formula	symmetry	case	functional	result	experiment
Ta2MoHg	P4/nmm	(001) surface	PBEsol	work function 4.53 eV	-
Cu3Ba4O6Se	Im-3m, No. 229	-	r2SCAN+U	volume 17.3 Å³ per atom	-
high-temperature clinoenstatite (MgSiO3)	-	(110)-oriented surface	r2SCAN	surface energy 1.05 J/m²	-
2H-SnS2	-	-	HSE06+D3	formation energy -0.52 eV per atom	formation enthalpy = -167 kJ/mol (298 K)
wurtzite MgS	P63mc	neutral Mg vacancy, Mg-rich	r2SCAN	formation energy 6.75 eV	-
Co7Ni3	Amm2	(115) surface	r2SCAN	adsorption energy of H2O by r2SCAN -0.41 eV; adsorption energy of NH3 by r2SCAN -0.73 eV; adsorption energy of H2O less that of NH3 by r2SCAN 0.32 eV	-
AlLiCs2AsP	P-1, No. 2	(100)-oriented surface	HSE06, as a correction to r2SCAN+rVV10	ionisation energy by HSE06 3.40 eV; electron affinity by HSE06 at the most stable face 1.14 eV	-
Cs2BaIn4B4N4	P-6m2	-	r2SCAN+rVV10	volume 24.1 Å³ per atom	-
Fe6WTa6	R-3m, No. 166	(10-17)-oriented surface	r2SCAN	work function 4.07 eV	-
IrTaGe	P-62m, No. 189	-	r2SCAN	density 15.91 g/cm³; energy above competing phases 304 meV/atom; cohesive energy 6.69 eV/atom; states at Fermi level 0.78 per eV per atom	-
Mo3Zn2O8	P6_3mc, No. 186	-	r2SCAN+U	magnetic moment 0.00 μB per atom	-
AlTaSi	Fdd2, No. 43	(111)-oriented surface	r2SCAN	surface energy 2.02 J/m²	-
CoTiLiGe	F-43m, No. 216	-	r2SCAN	calculated least direct gap 1.83 eV	-
Na2Mo3Te4	P-1	-	r2SCAN	formation energy -0.54 eV per atom	-
InZn3HgLiS6	C2, No. 5	-	r2SCAN	magnetic moment 0.00 μB per atom	-
Na2La2CuB3O9	Ima2, No. 46	-	r2SCAN	magnetic moment 0.00 μB per atom	-
monoclinic Nb12O29	-	-	r2SCAN	density 4.55 g/cm³; energy above competing phases -7 meV/atom; cohesive energy 6.77 eV/atom; states at Fermi level 0.16 per eV per atom	-
LaRb2Sb4O12F	R-3, No. 148	(0001)-oriented surface	r2SCAN+rVV10	ionization energy 5.56 eV	-
V6Ca10O25	P1, No. 1	-	HSE06	calculated band gap 3.50 eV	-
NaLiHgZnGa2S6	C2	-	HSE06	magnetic moment 0.00 μB per atom	-
CoMn3Sc2	C2/m, No. 12	-	r2SCAN	shear modulus 61 GPa; Young's modulus 148 GPa	-
Na2GeSe3	Cmc2_1, No. 36	-	r2SCAN+rVV10, without spin-orbit coupling, at 300 K	density-of-states mass of the electrons 0.79 mₑ; density-of-states mass of the holes 2.07 mₑ	-
Al2CoSr	Cmcm, No. 63	-	r2SCAN	magnetic moment 0.00 μB per atom	-
TcReMoSr2TlO12	P2/c, No. 13	-	r2SCAN	volume 15.7 Å³ per atom	-